AM05 run on Ag1 Ca1 F4 (space group C2/c), F_i⁰ defect, supercell size: 24 atoms (remark: doubtful) finished: total spin magnetic moment of the cell = 0.006 μ_B, highest spin magnetic moment among all atomic sites = 0.002 μ_B
DFT (PBEsol) run on BaBiBO4 (space group C2/m), neutral Bi vacancy, 42-atom cell finished: theoretical largest Eg near the Fermi energy = 2.573 eV, theoretical energy separation between the highest filled and lowest empty states = 0.121 eV
DFT (LDA) run on theta-TaN, Pd_Ta defect, 25% Pd-doped finished: near-Fermi-level density of states (DOS, window half-width ≈ 0.4 eV) = 0.331 states/eV per atom
hybrid DFT (HSE06) run on PtSeTe (space group P3m1), neutral Se vacancy (site 4 of 4), 36-atom cell, from the pure elements (remark: doubtful: it includes the strain energy of another functional's geometry) finished: formation energy E_f = 1.6 eV
DFT (PBEsol) run on Au1 Rh3 Zn4 (space group Pmmm), Al_Zn defect (next to 4 Au and 4 Rh), on 1 of 16 sublattice sites finished: substitution energy = -1.1 eV
Stillinger-Weber (force field) run on Cd1 S3 Zn2 (space group P31m), (10-10) slab, slab thickness = 11.7 Å finished: surface formation energy = 1.0 J/m2
DFT (PBEsol) run on Co1 Hf1 Rh1 Sc1 (space group F-43m) finished: elastic Debye temperature θD = 283.3 K
vdW-DF run on Y2InAlN4 (space group Pm), neutral Y vacancy (site 1 of 2), 32-atom cell finished: theoretical largest Eg near the Fermi energy = 0.545 eV, theoretical energy separation between the highest filled and lowest empty states = 0.252 eV
DFT (PBEsol) run on MgRh2Ni (space group I-4m2), neutral Rh vacancy (site 2 of 2), 32-atom cell, from the pure elements finished: formation energy E_f = 1.3 eV
DFT (LDA) run on C1 In2 Ti4 (space group I41/amd), (001) slab, slab thickness = 19.1 Å (remark: doubtful: it includes the strain energy of another functional's geometry) finished: surface formation energy = 1.4 J/m2
PBEsol+DMFT run on Hf1 N4 Nb2 V1 (space group P3m1), (11-20) slab, slab thickness = 5.9 Å finished: maximum PM-phase persistent d-shell moment = 1.634 μ_B, highest instantaneous on-site magnetic moment of the d electrons = 2.337 μ_B
AM05 run on B2 RuAl (space group Pm-3m), Nb substituting for Al, 1 in 16 (remark: doubtful: it includes the strain energy of another functional's geometry) finished: substitution energy = -0.2 eV